ωB97M-V/SMD//B3LYP-D4 with 12 explicit outer waters gives the dissociation of [ZrCl(OH)(H2O)6]²⁺ into [ZrCl(OH)2(H2O)3]⁺, H⁺ and 2 H2O in water (remark: this method missed its lab check; the method's mean absolute error on like measurements is 1.6 log units) a pKa value at 25 °C of 1.7 and a standard Gibbs free energy of reaction at 25 °C of 9.5 kJ mol⁻¹.
ωB97M-V/C-PCM//B3LYP-D4 with no outer waters and a literature proton hydration energy predicts that the aqueous equilibrium C3H7NO3 ⇌ C3H6NO3⁻ + H⁺ (ligand, in any protonation state: L-serinate) (remark: the same calculation in ωB97M-V/SMD missed its lab check) has a pKa value at 25 °C of 8.9.
ωB97M-V/SMD//B3LYP-D4 with 12 explicit outer waters predicts that the dissociation of C2H3O2S⁻ into H⁺ and C2H2O2S²⁻ in water (ligand, in any protonation state: thioglycolate) (remark: the method's mean absolute error on like measurements is 1.1 log units) has a pKa value at 25 °C of 7.7 and a standard Gibbs free energy of reaction at 25 °C of 44.0 kJ mol⁻¹.
LC-ωPBE-D3(BJ)/SMD//B3LYP-D4 with no outer waters and a literature proton hydration energy predicts that the aqueous equilibrium [NbO(C2H4NO2)(OH)2(H2O)] ⇌ [NbO(C2H4NO2)(OH)3]⁻ + H⁺ (ligand, in any protonation state: glycinate) (remark: the same calculation in ωB97M-V/SMD missed its lab check; the method's mean absolute error on like measurements is 4.1 log units) has a pKa value at 25 °C of 9.8.
ωB97M-V/SMD//B3LYP-D4 with 12 explicit outer waters gives H⁺ release from [Sn(H2O)5]²⁺ yielding [Sn(OH)(H2O)3]⁺ + H2O in water (remark: this method missed its lab check; the method's mean absolute error on like measurements is 1.6 log units) a pKa value at 25 °C of 3.9 and a standard Gibbs free energy of reaction at 25 °C of 22.3 kJ mol⁻¹.
PBE0-D3(BJ)/SMD//B3LYP-D4 with no outer waters and a literature proton hydration energy predicts that [Hf(OH)(H2O)7]3+ = [Hf(OH)2(H2O)6]2+ + H+ (aqueous) (remark: the same calculation in ωB97M-V/SMD missed its lab check; the method's mean absolute error on like measurements is 4.1 log units) has a pKa value at 25 °C of -0.2.
r2SCAN-D4/SMD//B3LYP-D4 with 12 explicit outer waters gives [In(C6H5O7)(H2O)4] = [In(C6H5O7)(OH)(H2O)2]⁻ + H2O + H⁺ in water (ligand, in any protonation state: citrate) (remark: the same calculation in ωB97M-V/SMD missed its lab check; the method's mean absolute error on like measurements is 2.6 log units) a pKa value at 25 °C of 2.5.
ωB97M-V/SMD//B3LYP-D4 with 12 explicit outer waters predicts that the ionization of [Fe(C4H5O6)(H2O)4]²⁺ in water to H⁺ and the conjugate base [Fe(C4H4O6)(H2O)4]⁺ (ligand, in any protonation state: L-tartrate) (remark: this method missed its lab check; the method's mean absolute error on like measurements is 1.6 log units) has a pKa value at 25 °C of 1.5 and a standard Gibbs free energy of reaction at 25 °C of 8.6 kJ mol⁻¹.